crystal & space group & case & theory & remark & result \\
\hline
Al2FeMn & Fm-3m, No. 225 & - & GGA-PBEsol & - & bulk modulus B0 169 GPa \\
Mg3Hf2TaN6 & C2/m & neutral Mg vacancy (site 2 of 2), 36-atom cell & r²SCAN & - & mean outward displacement of first-shell atoms from the defect site 0.092 Å; maximum host-atom displacement 0.126 Å \\
(100) Ga2IrLa5 surface & Pbam, No. 55 & 11.9 Å film & HSE12s & doubtful: it includes the strain energy of another functional's geometry & E_surf 0.71 J/m² \\
Al3AgY3Ge2 & P31m, No. 157 & neutral vacancy on the Ge sublattice (VGe), 27-atom cell, from the pure elements & r²SCAN & - & ΔEf 2.29 eV \\
Ni4PtCoFe6 & Cm, No. 8 & neutral vacancy on the Fe sublattice (VFe) (site 3 of 6), 36-atom cell & GGA-PBEsol & - & electronic density of states near the Fermi level (within about 0.4 eV) 1.009 states/eV per atom; degree of spin polarisation around EF -30.18 %; net spin magnetisation per cell 57.19 μ_B; maximum local spin moment 2.787 μ_B \\
Mn2TaTi3 & P4/mmm, No. 123 & - & r2SCAN+rVV10 & - & electronic density of states near the Fermi level (within about 0.2 eV) 0.997 states/eV per atom \\
Ti3Zr3GeSi2 & P-62m, No. 189 & - & r²SCAN & - & electronic density of states near the Fermi level (within about 0.2 eV) 0.592 states/eV per atom \\
Nb3ZrC3 & R3m, No. 160 & neutral vacancy on the Nb sublattice (VNb) (site 2 of 3), 28-atom cell & GGA-PBEsol & - & electronic density of states near the Fermi level (within about 0.4 eV) 0.504 states/eV per atom \\
(110) GaFe5Ti4 surface & P4/mmm, No. 123 & 4.1 Å film & GGA-PBEsol & doubtful & E_surf 2.40 J/m² \\
(11-20) RhRaF6 surface & R-3m, No. 166 & 3.8 Å film & r²SCAN & - & E_vac − E_CBM 6.32 eV \\
NiAs-type IrSn & P6₃/mmc & substitutional bismuth on the iridium site, with 5.56% bismuth & r²SCAN & - & electronic density of states near the Fermi level (within about 0.4 eV) 0.422 states/eV per atom \\
Al3AgAs2Te2 & P-4m2, No. 115 & S dopant on a Te site (STe), 1 in 8 & LDA & - & calculated widest gap in the density of states around EF 0.559 eV; calculated electronic gap between occupied and empty levels 0.559 eV \\
SnCo3Ta2 & - & (10-10) film, about 13 Å thick (on the ordered crystal's own axes), with Ir for the outermost Co & r²SCAN & - & E_vac − EF 4.84 eV \\
(100) Nb4HfN5 surface & I4/m, No. 87 & 14.1 Å film & r²SCAN & - & E_vac − EF 3.13 eV \\
(010) Zn2SnMgO4 surface & Cm, No. 8 & 6.7 Å film & LDA & - & E_vac − E_CBM 2.83 eV \\
A15 IrCr3 & - & Ru dopant on a Cr site (RuCr), 1 in 24 & HSE & - & substitutional energy -1.31 eV \\